* rhombohedral FeRh4Si2(01-15) surface (R-3m, no. 166): r2SCAN meta-GGA electron work function 4.74 eV
* Gd2Pd2Cd (P4/mbm), (201) surface: r2SCAN meta-GGA electron work function 3.34 eV
* rhombohedral Fe9Sc2Th(01-18) surface (R-3m, no. 166): r2SCAN meta-GGA electron work function 3.73 eV
* TiGeSi (C2/c), (13-1) surface: DFT-LDA electron work function 4.41 eV
* Hf5ZrN3 (C2/m), (310) surface: r2SCAN meta-GGA electron work function 3.29 eV
* ScNi (Pm-3m), (111) surface, no spin: GGA-PBEsol electron work function 3.36 eV
* Fe2VSi (Fm-3m), (211) surface: r2SCAN meta-GGA electron work function 4.12 eV
* Zr5Ge2As2 (Cmce), (100) surface: r2SCAN meta-GGA electron work function 4.36 eV
* orthorhombic Si4Y3Zn4(121) surface (Immm, no. 71): r2SCAN meta-GGA electron work function 3.86 eV
* monoclinic Ag3Sn2Te4(100) surface (C2/c, no. 15): r2SCAN+rVV10 electron work function 5.00 eV
* monoclinic FeNi5(101) surface (C2/m, no. 12): r2SCAN meta-GGA electron work function 4.93 eV
* α-zirconium(11-22) surface: r2SCAN meta-GGA electron work function 3.53 eV; vs observed: Zr (P63/mmc): work function = 4 eV
* Sc3Ge2 (P4/mbm), (210) surface: r2SCAN meta-GGA electron work function 2.95 eV
* monoclinic Nb4Ru(110) surface (C2/m, no. 12): r2SCAN meta-GGA electron work function 4.03 eV
* orthorhombic AlMg4(110) surface (Immm, no. 71): r2SCAN+rVV10 electron work function 3.79 eV
* orthorhombic AsHfV(112) surface (Pnma, no. 62): r2SCAN meta-GGA electron work function 3.88 eV